r²SCAN predicts that a (001)-oriented Na₄Pt₂O surface (space group I4/mmm) has an E_surf of 0.51 J/m². r²SCAN+rVV10 predicts that a (121̄)-oriented SrAs₂ surface (space group P2₁/c) (remark: may be polar) has an E_surf of 0.71 J/m². r²SCAN predicts that the (210) surface of CuAlAs4 (space group P41) has an E_surf of 0.74 J/m². r²SCAN predicts that a (111)-oriented ZnAlGeN₃ surface (space group C222) (remark: may be polar) has an E_surf of 2.47 J/m². GGA-PBEsol predicts that the (21-31) surface of Y3AlSi5 (space group P-62m) has an E_surf of 0.95 J/m². r²SCAN gives a (203̄)-oriented CoOs₂As₆ surface (space group P1̄) (no spin) an E_surf of 1.33 J/m². r²SCAN gives a (121)-oriented SrZrO₃ surface (space group Pnma) an E_surf of 1.32 J/m². r²SCAN+rVV10 predicts that a (112̄0)-oriented ordered Ga₀.₂Al₀.₈As surface (space group R3m) has an E_surf of 0.92 J/m². r²SCAN predicts that a (105)-oriented V₂Mo surface (space group I4/mmm) has an E_surf of 2.92 J/m². r²SCAN+rVV10 predicts that a (011̄8)-oriented BiAsTe₂S surface (space group R3m) has an E_surf of 0.34 J/m². r²SCAN predicts that a (112̄1)-oriented DySc₂Ta₃N₆ surface (space group P6₃/mcm) has an E_surf of 2.47 J/m². r²SCAN gives a (010)-oriented Tl₂Sb₂O(PO₄)₂ surface (space group P2₁/c) an E_surf of 0.17 J/m². r²SCAN+rVV10 gives a (101̄7)-oriented PbGeTe₂ surface (space group R3m) an E_surf of 0.37 J/m². r²SCAN+rVV10 predicts that a (110)-oriented Ag₃Sn₂Si₃P₆ surface (space group I4̄3m) (remark: may be polar) has an E_surf of 1.03 J/m². r²SCAN gives a (112)-oriented Ba₅Sn₃ surface (space group I4/mcm) an E_surf of 0.45 J/m². r²SCAN predicts that a (011̄5)-oriented Bi₂MnTiO₆ surface (space group R3) has an E_surf of 0.79 J/m². r²SCAN gives a (112̄4)-oriented ScBeSi surface (space group P6₃/mmc) an E_surf of 1.81 J/m². r²SCAN+rVV10 gives the (102) surface of Ag2CuSbTe4 (space group I-42m) an E_surf of 0.34 J/m². r²SCAN predicts that a (111)-oriented Mg₆Pt₅H₇ surface (space group C2/m) has an E_surf of 0.91 J/m². r²SCAN predicts that a (100)-oriented ordered PbZr₀.₇₅Ti₀.₂₅O₃ surface (space group Pm) has an E_surf of 0.94 J/m². r²SCAN+rVV10 predicts that a (0001)-oriented Bi₃Se₄ surface (space group R3̄m) has an E_surf of 0.16 J/m². r²SCAN gives a (201)-oriented Sc₄SnS₈ surface (space group C2/m) an E_surf of 0.32 J/m². r²SCAN+U predicts that a (111)-oriented MnTiSiO₅ surface (space group C2/c) has an E_surf of 1.03 J/m². r²SCAN gives a (112)-oriented LiCrN₂ surface (space group I4̄2d) an E_surf of 1.17 J/m². GGA-PBEsol predicts that a (021)-oriented LiPd₃H₄ surface (space group Pbam) has an E_surf of 0.88 J/m². r²SCAN gives a (100)-oriented Y₃Ga₃Al₂O₁₂ surface (space group Ia3̄d) (remark: may be polar) an E_surf of 1.78 J/m². r²SCAN gives a (211)-oriented Na₄Au₂O surface (space group I4/mmm) an E_surf of 0.42 J/m². r²SCAN gives a (121)-oriented HgGaAlGeAs₄ surface (space group I4̄) an E_surf of 0.66 J/m². r²SCAN gives the (001) surface of Zr6RuOs2 (space group I4/mmm) an E_surf of 1.61 J/m². r²SCAN+rVV10 predicts that a (010)-oriented NbRe₅Te₈ surface (space group P1) has an E_surf of 0.39 J/m². r²SCAN predicts that a (001)-oriented LaLuO₃ surface (space group Pnma) has an E_surf of 1.30 J/m². r²SCAN gives the (102) surface of Cu2HgSnTe4 (space group I-42m) an E_surf of 0.35 J/m².